[HSE06 on r²SCAN+rVV10 geometries] cation-anion co-doped bulk Al₀.₆₇Sc₀.₃₃N in the graphite-like hexagonal phase (sheets held planar, Mg replacing 2.08% of cations and O replacing 2.08% of anions), zero external stress, random alloy modelled by one Al₃₁Sc₁₆MgN₄₇O SQS (remark: not checked against measurements): highest filled level relative to the wurtzite phase's (aligned at the anions) = 1.25 eV, lowest empty level relative to the wurtzite phase's (aligned at the anions) = -0.51 eV
[HSE06 on r²SCAN+rVV10 geometries] Al₀.₈₃Sc₀.₁₇N in the flat-layer P6_3/mmc-type hexagonal structure (planarity imposed), 2.08% of cation sites occupied by Y, zero external stress, random alloy modelled by one Al₃₉Sc₈YN₄₈ SQS (remark: not checked against measurements): highest filled level relative to the wurtzite phase's (aligned at the anions) = 1.33 eV, lowest empty level relative to the wurtzite phase's (aligned at the anions) = -0.28 eV
[HSE06 on r²SCAN+rVV10 geometries] layered hexagonal (held flat) GaN with Sr on 12.5% of the cation sites and Ti on 12.5% of the cation sites, stress-free, one quasi-random Ga36Sr6Ti6N48 cell (remark: not checked against measurements): highest filled level relative to the wurtzite phase's (aligned at the anions) = -0.09 eV, lowest empty level relative to the wurtzite phase's (aligned at the anions) = -0.11 eV
[HSE06 on r²SCAN+rVV10 geometries] cubic zinc-blende Al₀.₆₇Sc₀.₃₃N with 4.17% of the cations substituted by Zn and 4.17% by Ti, zero external stress, random alloy modelled by one Al₂₈Sc₁₆Ti₂Zn₂N₄₈ SQS (remark: not checked against measurements): highest filled level relative to the wurtzite phase's (aligned at the anions) = 0.22 eV, lowest empty level relative to the wurtzite phase's (aligned at the anions) = -0.08 eV
[HSE06 on r²SCAN+rVV10 geometries] layered hexagonal GaN co-doped with 25 cat% Zn and 25 cat% Si, held flat, zero external stress, random alloy modelled by one Ga₂₄Zn₁₂Si₁₂N₄₈ SQS (remark: not checked against measurements): highest filled level relative to the wurtzite phase's (aligned at the anions) = 0.22 eV, lowest empty level relative to the wurtzite phase's (aligned at the anions) = -0.12 eV
[HSE06 on r²SCAN+rVV10 geometries] zinc-blende GaN doped with 18.8% Zn on the cation sublattice and compensated by 6.25% vacancies on the N sublattice, zero external stress, random alloy modelled by one Ga₃₉Zn₉N₄₅ SQS (remark: not checked against measurements): highest filled level relative to the wurtzite phase's (aligned at the anions) = -0.11 eV, lowest empty level relative to the wurtzite phase's (aligned at the anions) = 0.01 eV
[HSE06 on r²SCAN+rVV10 geometries] cubic zinc-blende AlN with 4.17% of the cations substituted by Mg and 4.17% by Ti, zero external stress, random alloy modelled by one Al₄₄Mg₂Ti₂N₄₈ SQS (remark: not checked against measurements): highest filled level relative to the wurtzite phase's (aligned at the anions) = 0.54 eV, lowest empty level relative to the wurtzite phase's (aligned at the anions) = -0.49 eV
[HSE06 on r²SCAN+rVV10 geometries] zinc blende Al₀.₇₅Sc₀.₂₅N with O on 12.5% of the anion sites and compensating vacancies on 4.17% of the cation sites, zero external stress, random alloy modelled by one Al₃₄Sc₁₂N₄₂O₆ SQS (remark: not checked against measurements): highest filled level relative to the wurtzite phase's (aligned at the anions) = 0.33 eV, lowest empty level relative to the wurtzite phase's (aligned at the anions) = -0.79 eV
[HSE06 on r²SCAN+rVV10 geometries] rock salt GaN with Sc on 50% of the cation sites, stress-free, one quasi-random Ga24Sc24N48 cell (remark: not checked against measurements): highest filled level relative to the wurtzite phase's (aligned at the anions) = 1.04 eV, lowest empty level relative to the wurtzite phase's (aligned at the anions) = 0.09 eV
[HSE06 on r²SCAN+rVV10 geometries] GaN in the flat-layer P6_3/mmc-type hexagonal structure (planarity imposed), 16.7% of cation sites occupied by Sc, zero external stress, random alloy modelled by one Ga₄₀Sc₈N₄₈ SQS (remark: not checked against measurements): highest filled level relative to the wurtzite phase's (aligned at the anions) = 0.76 eV, lowest empty level relative to the wurtzite phase's (aligned at the anions) = -0.04 eV
[HSE06 on r²SCAN+rVV10 geometries] GaN in the flat-layer P6_3/mmc-type hexagonal structure (planarity imposed), 58.3% of cation sites occupied by Sc, zero external stress, random alloy modelled by one Sc₂₈Ga₂₀N₄₈ SQS (remark: not checked against measurements): highest filled level relative to the wurtzite phase's (aligned at the anions) = 0.58 eV, lowest empty level relative to the wurtzite phase's (aligned at the anions) = -0.44 eV
[HSE06 on r²SCAN+rVV10 geometries] NaCl-type AlN with 8.33% Zn and 8.33% Ti substitution on the cation sublattice, zero external stress, random alloy modelled by one Al₄₀Zn₄Ti₄N₄₈ SQS (remark: not checked against measurements): highest filled level relative to the wurtzite phase's (aligned at the anions) = 0.30 eV, lowest empty level relative to the wurtzite phase's (aligned at the anions) = -0.23 eV
[HSE06 on r²SCAN+rVV10 geometries] layered hexagonal GaN co-doped with 25 cat% Mg and 25 cat% Hf, held flat, zero external stress, random alloy modelled by one Ga₂₄Mg₁₂Hf₁₂N₄₈ SQS (remark: not checked against measurements): highest filled level relative to the wurtzite phase's (aligned at the anions) = 0.30 eV, lowest empty level relative to the wurtzite phase's (aligned at the anions) = 0.04 eV
[HSE06 on r²SCAN+rVV10 geometries] zinc-blende-type ZnO alloyed with Ca at a cation fraction of 25%, zero external stress, random alloy modelled by one Zn₃₆Ca₁₂O₄₈ SQS (remark: not checked against measurements): highest filled level relative to the wurtzite phase's (aligned at the anions) = -0.02 eV, lowest empty level relative to the wurtzite phase's (aligned at the anions) = -0.10 eV
[HSE06 on r²SCAN+rVV10 geometries] AlN in the NaCl (B1) structure containing 25% indium on the metal sites, zero external stress, random alloy modelled by one Al₃₆In₁₂N₄₈ SQS (remark: not checked against measurements): highest filled level relative to the wurtzite phase's (aligned at the anions) = 0.21 eV, lowest empty level relative to the wurtzite phase's (aligned at the anions) = 1.27 eV
[HSE06 on r²SCAN+rVV10 geometries] Al₀.₈₃Sc₀.₁₇N in the flat-layer P6_3/mmc-type hexagonal structure (planarity imposed), 16.7% of cation sites occupied by Y, zero external stress, random alloy modelled by one Al₃₂Sc₈Y₈N₄₈ SQS (remark: not checked against measurements): highest filled level relative to the wurtzite phase's (aligned at the anions) = 1.13 eV, lowest empty level relative to the wurtzite phase's (aligned at the anions) = -0.47 eV